Simulation summary

PBEsol gives NaLi5CdBr8 (space group #71) a total (electronic + ionic) dielectric constant of 13.
rev-vdW-DF2 predicts that a Sb_Si center in Ge2SiC (space group #115) (substituted fraction x = 1/8) (remark: doubtful: it includes the strain energy of another functional's geometry) has an energy of substitution of 1.3 eV.
HSE06@PBE gives scheelite-type NaReO4 a calculated band gap of 5.2 eV.
PBE predicts that a Va_Si⁰ center in sinoite (Si2N2O) (30-atom host supercell, chemical potentials taken from the elemental phases) has a ΔE_f of 12.6 eV.
PET-MAD-S 1.6 (machine-learned potential) gives Nb2W2Mo (space group #12) a K_0 of 171 GPa.
RPBE+D3 predicts that a Va_Al⁰ center (site 2 of 2) in ordered In0.5AlGa0.5S3 (space group #146) (30-atom host supercell, chemical potentials taken from the elemental phases) (remark: doubtful: it includes the strain energy of another functional's geometry) has a ΔE_f of 5.7 eV.
PBE gives MgZn2-type ZrRe2 a density of states N(E) averaged over approximately E_F ± 0.4 eV of 0.943 states/eV per atom.
PBE+D3(BJ) gives an atomically thin sheet of ordered In0.5Ga0.5Se (space group #160) (thickness of 3 layers) (remark: doubtful) a conduction band minimum below the vacuum level of 4.4 eV.
PBE gives a Va_Ti⁰ center (site 1 of 2) in ordered TiSi0.5Ge0.5 (space group #47) (32-atom simulation cell) an average nearest-neighbor outward relaxation at the defect site of -0.059 angstrom and a maximum host-atom displacement Δr_max of 0.122 angstrom.
PBEsol predicts that MoSi2-type Hf2Cu (001) (space group #139) (slab thickness = 11.0 Å) has a mean nearest-neighbour distance of 2.764 angstrom, a slab thickness between the outermost nuclei of 8.713 angstrom and a shortest interatomic distance of 2.746 angstrom.
LDA gives a C_N center (next to 1 Ge and 3 Si) in GeSi2N4 (space group #74) (substituted fraction x = 1/16) a calculated maximum bandgap in the neighbourhood of the Fermi energy of 0.941 eV and a calculated electronic gap between occupied and empty levels of 0.000 eV.
AM05 predicts that the (110) facet of thortveitite (Sc2Si2O7) (space group #12) (slab thickness = 10.1 Å) has an ionization potential of 7.1 eV.
r2SCAN predicts that cotunnite-type PbF2 (010) (slab thickness = 7.7 Å) has a calculated band gap of 5.0 eV. In the lab, bulk PbF2 (phase not stated) shows a band gap of 5.8 eV (300 K).
PBE gives Zr4CoAu (100) (space group #97) (slab thickness = 6.7 Å) a surface energy σ of 1.7 J/m².
PBEsol predicts that ordered Mg0.2Cd0.8O (space group #8) has an average distance from Cd to its 4 nearest neighbors of 2.186 angstrom.
r2SCAN predicts that an atomically thin sheet of YCI has a unit-cell parameter a of 3.910 angstrom, a b-axis lattice constant of 7.291 angstrom and a thickness d from the bottommost to the topmost atom of 6.954 angstrom.
LDA gives a neutral Si vacancy in β-Si3N4 (space group P63/m) (28-atom cell) an average nearest-neighbor outward relaxation at the defect site of 0.124 angstrom and a maximum host-atom displacement Δr_max of 0.177 angstrom.
HSE06@PBE predicts that ordered In0.5Al0.5Sb (space group #160) has a calculated band gap of 0.8 eV.
r2SCAN gives Cd3SeS2 (space group #44) a formation energy per atom of -0.8 eV atom⁻¹.
PBEsol predicts that a Pb_Ba center in cubic perovskite BaZrO3 (substituted fraction x = 1/7) (remark: doubtful: the result may have an error that comes from the set-up or the analysis) has an avg. dopant–NN distance (12 neighbors) of 2.985 angstrom.
MACE-MPA-0 (machine-learned potential) predicts that a neutral Fe vacancy in FeCo4 (space group I4/mmm) (25-atom cell, Co-rich) has a ΔE_f of 1.8 eV.
SevenNet-0 (machine-learned potential) predicts that a Va_Sr⁰ center (site 1 of 2) in Sr3Nb2TiO9 (space group #164) (30-atom host supercell, chemical potentials taken from the elemental phases) has a ΔE_f of 2.8 eV.
AM05 predicts that a C_N center (site 2 of 3) in GaAl5N6 (space group #157) (5.56% C doping) has a net spin magnetization integrated over the cell of 1 μB and a maximum spin magnetic moment on a single atom of 0.498 μB.
HSE06 gives chalcopyrite MgGeP2 (remark: doubtful: the k-points may have missed a band edge, or a crossing of bands) a calculated band gap of 2.2 eV. Measurements on MgGeP2 (sphalerite, F-43m) find a band gap of 2.0 eV.